{"compound": "reaction of WO2Cl2 with HCOOH to form WO2(HCOO)Cl and HCl in the gas phase", "method": "ωB97M-V//ωB97X-D3(BJ)", "remark": "this method missed its lab check on transition metals' reaction enthalpies", "enthalpy change of the reaction at 298 K [kJ/mol]": 12.2, "reaction Gibbs energy Δ_rG at 100 °C and 1 bar [kJ/mol]": 22.2, "reaction Gibbs energy Δ_rG at 200 °C and 1 bar [kJ/mol]": 25.0, "reaction Gibbs energy Δ_rG at 300 °C and 1 bar [kJ/mol]": 27.6, "reaction Gibbs energy Δ_rG at 400 °C and 1 bar [kJ/mol]": 30.1}
{"compound": "ZnO in the NaCl (B1) structure containing 25% beryllium on the metal sites", "system": "stress-free, one quasi-random Zn36Be12O48 cell", "method": "r2SCAN+rVV10", "Zn effective coordination number": 5.3, "mean interatomic distance from Zn to its bonded neighbors [Å]": 2.090, "Be effective coordination number": 3.2, "mean interatomic distance from Be to its bonded neighbors [Å]": 1.605, "O effective coordination number": 3.2, "mean interatomic distance from O to its bonded neighbors [Å]": 1.835}
{"compound": "the gas-phase dissociative electron attachment e⁻ + PdO2 → PdO⁻ + O", "method": "B2GP-PLYP-D3(BJ)//ωB97X-D3(BJ)", "remark": "not checked against measurements; a ground state's spin is unsure; spin-contaminated", "thermochemical threshold at 0 K [eV]": 1.00}
{"compound": "tetragonal P42/nmc ZrO2 with Sc and Nb substituting 3.12% and 3.12% of the cations, respectively", "system": "stress-free, one quasi-random Zr30ScNbO64 cell", "method": "hybrid DFT (HSE06)", "remark": "not checked against measurements", "computed band gap (counting any defect levels) [eV]": 5.08}
{"compound": "the reaction SiClCH3* → CH3* + SiCl* on Si-terminated C54-TiSi2(111)", "method": "r2SCAN+rVV10//rev-vdW-DF2", "remark": "not checked against measurements", "reaction energy E_rxn, non-interacting separate adsorbates [eV]": 0.47}
{"compound": "Zr(NMe2)4 adsorbed on bare NiAl(110)", "system": "coverage 1.08 per nm², intact", "method": "rev-vdW-DF2", "shortest Zr-Ni bond length between adsorbate and surface [Å]": 2.70}
{"compound": "PtHg2", "space_group": "No. 123", "system": "r2SCAN structure", "method": "PBEsol + Boltzmann transport with a constant relaxation time", "remark": "the same calculation in r2SCAN missed its lab check on Hall coefficients for a constant mean free path; the lattice has imaginary phonons at 295 K in one or more functionals; the mean Hall coefficient's sign depends on the scattering that is assumed", "normal Hall coefficient at 295 K (low field along a, negative for n-type conduction) [×10⁻¹⁰ m³/C]": -0.400, "low-field ordinary R_H (295 K, H ∥ c) [×10⁻¹⁰ m³/C]": 0.282, "orientationally averaged weak-field ordinary Hall coefficient at 295 K [×10⁻¹⁰ m³/C]": -0.172}
{"compound": "gaseous SeCl(OEt)", "system": "name: chloro(ethoxo)selenium", "method": "ωB97M-V without VV10//ωB97X-D3(BJ)", "μ [D]": 1.98}
{"compound": "gaseous Cu(C5H2F7N2)2 (C5H2F7N2 has SMILES N=C(C(F)=C([NH-])C(F)(F)F)C(F)(F)F)", "system": "from the crystal with space group P-1, 4 formula units per primitive cell", "method": "rev-vdW-DF2", "dipole moment μ [D]": 0.01, "mean distance between bonded copper and nitrogen atoms [Å]": 1.942}
{"compound": "non-crystalline In–Ga–Zn oxide with [In]:[Ga]:[Zn] = 2:1:2", "system": "In atom (with a share of the trapped electrons; neighbours O at 2.10, 2.12, 2.12 and 2.64 Å; nearest metal In at 2.88 Å; 3.46 Å from the defect) at an O vacancy holding one H (charge -1; as H on metal; the missing O was bonded to 2 In, 1 Ga and 1 Zn; nearest metals Zn at 1.9 Å, In at 2.0 Å, In at 2.5 Å, Ga at 2.6 Å and Zn at 3.2 Å)", "method": "DFT (r2SCAN)", "remark": "not checked against measurements; a learned potential made the glass; metals trap two of the electrons, and in HSE06 such forms are almost never as stable as charge +1; without the cell's charged background, about 0.2 eV higher per unit of positive charge; with the core hole its sign may differ", "In 1s binding energy shift in the initial-state approximation, relative to the In mean in the pristine film [eV]": 0.20, "initial-state contribution to the In 1s binding energy shift, referenced to the same atom with no defect present [eV]": -0.01}
{"compound": "the gas-phase dissociative ionization e⁻ + Co(SiH3)(CO)3 → Co(SiH3)(CO)2⁺ (rearranged) + CO + 2 e⁻", "method": "B2GP-PLYP-D3(BJ)//ωB97X-D3(BJ)", "remark": "not checked against measurements; the double hybrid and the other functionals disagree; spin-contaminated", "thermochemical threshold at 0 K [eV]": 10.55}
{"compound": "dissociation of IrCl3 into IrCl2 and Cl in the gas phase", "method": "CCSD(T)//ωB97X-D3(BJ)", "remark": "not checked against measurements", "bond cleavage energy at 0 K [eV]": 2.39}
{"compound": "Cu_Si at the (101) twin boundary of MnP-type NiSi", "system": "one solute atom per 1.01 nm²", "method": "DFT (PBEsol)", "remark": "not checked against measurements", "minimum segregation energy over all sites, relative to a substitutional site in bulk NiSi (negative if bound) [eV]": -0.10}
{"compound": "fluorite-type CoSi2(111)/H (8.2 nm⁻²)/CoSi2(111) junction with both leads Si-terminated", "system": "listed from the bottom up, close-packed rows parallel, the two leads aligned", "method": "DFT (r2SCAN)", "remark": "an idealized interface", "Bader charge transfer per unit area, H (positive when the H donates electrons) [e/nm²]": -3.6}
{"compound": "normal spinel MgAl2O4", "system": "chromium on the aluminum site (Cr_{Al})", "method": "hybrid DFT (HSE06)", "nearest-neighbor Cr-O distance (charge state +1) [Å]": 1.90, "Cr dopant offset from the lattice site at q = +1 [Å]": 0.00, "nearest-neighbor Cr-O distance (charge state 0) [Å]": 1.97, "Cr dopant offset from the lattice site at q = 0 [Å]": 0.00, "nearest-neighbor Cr-O distance (charge state -1) [Å]": 2.04, "Cr dopant offset from the lattice site at q = -1 [Å]": 0.00}
{"compound": "gas-phase dissociative ionization e⁻ + WEtF5 → WEtF4 + F⁺ + 2 e⁻", "method": "ωB97M-V//ωB97X-D3(BJ)", "remark": "not checked against measurements", "thermochemical threshold at 0 K [eV]": 21.59}